First-principles data

Na2HfSe3 in C2/m was studied in HSE06+D3, where its theoretical band gap equals 2.26 eV. Within r2SCAN+rVV10, BiHgAuS3 in Cc is found to have a theoretical band gap of 1.56 eV.